Calculated properties

At the LDA level, arsenic replacing tellurium in Au3NbTe4 (P-43m) (substituted fraction x = 1/16) (remark: doubtful: it includes the strain energy of another functional's geometry) shows an energy of substitution of 0.58 eV.
At the BEEF-vdW level, Sb substituting for S (site 1 of 6) in BiAs3S6 (P21/m) (1 in 24) (remark: doubtful: it includes the strain energy of another functional's geometry) shows an energy of substitution of 0.79 eV.
According to MACE-MPA-0 (machine-learned potential), gallium replacing boron in Hf2Ru6B (Fm-3m) (substituted fraction x = 1/4) has an energy of substitution of 3.49 eV.
According to PBEsol, In substituting for Sn in TlHSnF6 (P1) (1 in 4) has an energy of substitution of 1.85 eV.